DFT results

| formula | space group | method | result |
|---|---|---|---|
| Ti₄GaAs | #124 | DFT (r2SCAN) | unscreened Drude ħω_p 2.92 eV; smallest eigenvalue of the unscreened plasma frequency tensor 2.27 eV; lowest plasmon energy ħω_pl 17.82 eV; solar absorptance α_s (opaque) 43 %; T_vis of a 10 nm film 24 %; width of the hyperbolic region 0.00 eV |
| Mg₅Ni₆Ge | #71 | DFT (r2SCAN) | unscreened Drude ħω_p 5.03 eV; smallest eigenvalue of the unscreened plasma frequency tensor 4.76 eV; lowest plasmon energy ħω_pl 15.03 eV; −Re(ε)/Im(ε) at a wavelength of 633 nm 0.42; solar absorptance α_s (opaque) 38 %; T_vis of a 10 nm film 39 % |
| SrAg4As2 | P42/mnm | DFT (r2SCAN) | unscreened Drude ħω_p 2.70 eV; smallest eigenvalue of the unscreened plasma frequency tensor 2.18 eV; lowest plasmon energy ħω_pl 11.95 eV; solar absorptance α_s (opaque) 55 %; T_vis of a 10 nm film 22 %; width of the hyperbolic region 0.05 eV |
| Sr₂AuAl | #11 | DFT (r2SCAN) | unscreened Drude ħω_p 3.38 eV; smallest eigenvalue of the unscreened plasma frequency tensor 1.79 eV; lowest plasmon energy ħω_pl 8.95 eV; −Re(ε)/Im(ε) at a wavelength of 633 nm 0.72; solar absorptance α_s (opaque) 40 %; T_vis of a 10 nm film 50 % |
| Cr₃AlC₂ | #194 | DFT (r2SCAN) | unscreened Drude ħω_p 3.18 eV; smallest eigenvalue of the unscreened plasma frequency tensor 2.22 eV; lowest plasmon energy ħω_pl 12.94 eV; solar absorptance α_s (opaque) 47 %; T_vis of a 10 nm film 30 %; width of the hyperbolic region 0.00 eV |
| Hf5Ru4Cu | P4/mmm | DFT (r2SCAN) | unscreened Drude ħω_p 3.81 eV; smallest eigenvalue of the unscreened plasma frequency tensor 2.91 eV; lowest plasmon energy ħω_pl 12.99 eV; solar absorptance α_s (opaque) 47 %; T_vis of a 10 nm film 23 %; width of the hyperbolic region 0.00 eV |
| La₂Mg₃Ag | #25 | DFT (r2SCAN) | unscreened Drude ħω_p 2.97 eV; smallest eigenvalue of the unscreened plasma frequency tensor 2.30 eV; lowest plasmon energy ħω_pl 11.02 eV; −Re(ε)/Im(ε) at a wavelength of 633 nm 0.80; solar absorptance α_s (opaque) 33 %; T_vis of a 10 nm film 30 % |
| LuCo₃B₂ | #191 | DFT (r2SCAN) | unscreened Drude ħω_p 3.51 eV; smallest eigenvalue of the unscreened plasma frequency tensor 2.67 eV; lowest plasmon energy ħω_pl 13.90 eV; −Re(ε)/Im(ε) at a wavelength of 633 nm 0.11; solar absorptance α_s (opaque) 44 %; T_vis of a 10 nm film 28 % |
| Sc₅Ru₄In | #123 | DFT (r2SCAN) | unscreened Drude ħω_p 5.53 eV; smallest eigenvalue of the unscreened plasma frequency tensor 4.58 eV; lowest plasmon energy ħω_pl 11.92 eV; solar absorptance α_s (opaque) 43 %; T_vis of a 10 nm film 28 %; width of the hyperbolic region 0.00 eV |
| Hf₆RuAs₂ | #189 | DFT (r2SCAN) | unscreened Drude ħω_p 3.33 eV; smallest eigenvalue of the unscreened plasma frequency tensor 2.08 eV; lowest plasmon energy ħω_pl 19.18 eV; −Re(ε)/Im(ε) at a wavelength of 633 nm 0.05; solar absorptance α_s (opaque) 43 %; T_vis of a 10 nm film 23 % |
| AcPd4Cd | F-43m | DFT (r2SCAN) | unscreened Drude ħω_p 3.73 eV; lowest plasmon energy ħω_pl 10.28 eV; solar absorptance α_s (opaque) 43 %; T_vis of a 10 nm film 20 %; mean ε2 over 800–2500 nm (interband only, no Drude term) 29 |
| VFePd₄ | #47 | DFT (r2SCAN) | unscreened Drude ħω_p 4.42 eV; smallest eigenvalue of the unscreened plasma frequency tensor 2.93 eV; lowest plasmon energy ħω_pl 8.94 eV; −Re(ε)/Im(ε) at a wavelength of 633 nm 0.14; solar absorptance α_s (opaque) 34 %; T_vis of a 10 nm film 13 % |
| AgIn₄Ga | #140 | DFT (r2SCAN) | unscreened Drude ħω_p 6.37 eV; smallest eigenvalue of the unscreened plasma frequency tensor 6.11 eV; lowest plasmon energy ħω_pl 11.30 eV; −Re(ε)/Im(ε) at a wavelength of 633 nm 1.5; solar absorptance α_s (opaque) 15 %; T_vis of a 10 nm film 13 % |
| FeCu₄Zn₅ | #123 | DFT (r2SCAN) | unscreened Drude ħω_p 7.78 eV; smallest eigenvalue of the unscreened plasma frequency tensor 7.47 eV; lowest plasmon energy ħω_pl 12.86 eV; −Re(ε)/Im(ε) at a wavelength of 633 nm 1.1; solar absorptance α_s (opaque) 24 %; T_vis of a 10 nm film 35 % |
| LaMg₈Pd₄ | #139 | DFT (r2SCAN) | unscreened Drude ħω_p 3.67 eV; smallest eigenvalue of the unscreened plasma frequency tensor 3.15 eV; lowest plasmon energy ħω_pl 10.53 eV; −Re(ε)/Im(ε) at a wavelength of 633 nm 1.1; solar absorptance α_s (opaque) 27 %; T_vis of a 10 nm film 37 % |
| Ca₂ZnGa₇ | #115 | DFT (r2SCAN) | unscreened Drude ħω_p 5.13 eV; smallest eigenvalue of the unscreened plasma frequency tensor 2.59 eV; lowest plasmon energy ħω_pl 13.34 eV; solar absorptance α_s (opaque) 39 %; T_vis of a 10 nm film 13 %; width of the hyperbolic region 0.27 eV |